formula; case; method; remark; result
SiO₂(101) surface in the α-cristobalite phase with a silanol number of 4.9 OH/nm² (single silanols); "etch step (*O)2SiF2 + HBr(g) → (*O)SiBrF2 + *OH (HBr breaking the Si-O back bond; once the site has reacted with 1 HF), 1.63 nm² supercell"; rev-vdW-DF2//r2SCAN+rVV10; r2SCAN+rVV10 missed its lab check on barriers; "activation barrier (from the adsorbed state) 1.45 eV; transition-state energy (relative to the separated reactants) 1.05 eV; reverse barrier 0.80 eV"
otherwise H-covered Si(001)-2×1; "reaction SiH2CH3* + H* → SiH2* + CH4(g) (elimination from an adsorbed fragment; the group's CH3 leaves with the other site's H) at the two atoms of one dimer (Si-SiH2CH3 and Si-H), 2.36 nm² cell"; ωB97M-V//r2SCAN+rVV10 with a CCSD(T) cluster correction; "not checked against measurements; may be too high, as the path was followed without spin"; activation barrier 3.10 eV
β-Si₃N₄(0001), surface coverage 6.0 NH₂ nm⁻² and 6.0 NH nm⁻²; "reaction N-SiH2I* + NH3 → N-SiH2(NH2)* + HI (co-reactant's ligand exchange; following N-H* + SiH2I2 → N-SiH2I* + HI; the grafted Si is bonded to one NH of the surface), surface cell area 1.50 nm²"; rev-vdW-DF2//r2SCAN+rVV10; r2SCAN+rVV10 missed its lab check on barriers; "activation barrier (from the adsorbed state) 0.41 eV; transition-state energy (relative to the separated reactants) 0.11 eV; reverse barrier (from the adsorbed products) 0.55 eV; overall barrier (largest rise from any state to a later one, desorption included) 0.91 eV"
hydrogen-covered silicon (001) 2×1 surface; "reaction Si2H6(g) + H* → SiH3* + SiH4(g) (exchange with a surface group; the two bonds swap partners) at a surface Ge atom next to Ge, surface cell area 2.36 nm²"; RPBE//r2SCAN+rVV10; not checked against measurements; "activation barrier (from the adsorbed state) 2.11 eV; transition-state energy (relative to the separated reactants) 2.50 eV; reverse barrier (from the adsorbed products) 2.55 eV; overall barrier (largest rise from any state to a later one, desorption included) 2.50 eV"